Computed values

1. isolated neutral N–Sc diatomic system, lowest electronic state found, spin-unrestricted: scalar-relativistic LDA (remark: unlike r2SCAN's) number of spin-up minus spin-down electrons with the atoms 0.125 Å apart 2, number of spin-up minus spin-down electrons with the atoms 0.15 Å apart 2, number of spin-up minus spin-down electrons with the atoms 0.2 Å apart 2, number of spin-up minus spin-down electrons with the atoms 0.25 Å apart 2, number of spin-up minus spin-down electrons with the atoms 0.3 Å apart 2, number of spin-up minus spin-down electrons with the atoms 0.35 Å apart 2
2. isolated neutral Ca–Sn diatomic system, lowest electronic state found, spin-unrestricted: scalar-relativistic r2SCAN number of spin-up minus spin-down electrons with the atoms 1.3 Å apart 0.00, number of spin-up minus spin-down electrons with the atoms 1.4 Å apart 0.00, number of spin-up minus spin-down electrons with the atoms 1.5 Å apart 0.00, number of spin-up minus spin-down electrons with the atoms 1.6 Å apart 0.00, number of spin-up minus spin-down electrons with the atoms 1.8 Å apart 0.00, number of spin-up minus spin-down electrons with the atoms 2 Å apart 2
3. isolated neutral Li–Pb diatomic system, lowest electronic state found, spin-unrestricted: scalar-relativistic r2SCAN number of spin-up minus spin-down electrons with the atoms 0.125 Å apart 1, number of spin-up minus spin-down electrons with the atoms 0.15 Å apart 1, number of spin-up minus spin-down electrons with the atoms 0.2 Å apart 1, number of spin-up minus spin-down electrons with the atoms 0.25 Å apart 1, number of spin-up minus spin-down electrons with the atoms 0.3 Å apart 1, number of spin-up minus spin-down electrons with the atoms 0.35 Å apart 1
4. isolated neutral I–Os diatomic system, lowest electronic state found, spin-unrestricted: scalar-relativistic r2SCAN number of spin-up minus spin-down electrons with the atoms 1 Å apart 1, number of spin-up minus spin-down electrons with the atoms 1.1 Å apart 1, number of spin-up minus spin-down electrons with the atoms 1.2 Å apart 3, number of spin-up minus spin-down electrons with the atoms 1.3 Å apart 3, number of spin-up minus spin-down electrons with the atoms 1.4 Å apart 1, number of spin-up minus spin-down electrons with the atoms 1.5 Å apart 1
5. isolated neutral Se–Re diatomic system, lowest electronic state found, spin-unrestricted: scalar-relativistic r2SCAN number of spin-up minus spin-down electrons with the atoms 0.35 Å apart 1, number of spin-up minus spin-down electrons with the atoms 0.4 Å apart 3, number of spin-up minus spin-down electrons with the atoms 0.45 Å apart 3, number of spin-up minus spin-down electrons with the atoms 0.5 Å apart 1, number of spin-up minus spin-down electrons with the atoms 0.6 Å apart 1, number of spin-up minus spin-down electrons with the atoms 0.7 Å apart 1
6. isolated neutral Cs–Ir diatomic system, lowest electronic state found, spin-unrestricted: scalar-relativistic r2SCAN number of spin-up minus spin-down electrons with the atoms 0.9 Å apart 2, number of spin-up minus spin-down electrons with the atoms 1 Å apart 0.00, number of spin-up minus spin-down electrons with the atoms 1.1 Å apart 0.00, number of spin-up minus spin-down electrons with the atoms 1.2 Å apart 0.00, number of spin-up minus spin-down electrons with the atoms 1.3 Å apart 0.00, number of spin-up minus spin-down electrons with the atoms 1.4 Å apart 0.00
7. isolated neutral S–Br diatomic system, lowest electronic state found, spin-unrestricted: scalar-relativistic r2SCAN number of spin-up minus spin-down electrons with the atoms 1.8 Å apart 1, number of spin-up minus spin-down electrons with the atoms 2 Å apart 1
8. isolated neutral Pd–Xe diatomic system, lowest electronic state found, spin-unrestricted: scalar-relativistic r2SCAN number of spin-up minus spin-down electrons with the atoms 1.6 Å apart 0.00, number of spin-up minus spin-down electrons with the atoms 1.8 Å apart 0.00, number of spin-up minus spin-down electrons with the atoms 2 Å apart 0.00, number of spin-up minus spin-down electrons with the atoms 2.2 Å apart 0.00, number of spin-up minus spin-down electrons with the atoms 2.4 Å apart 0.00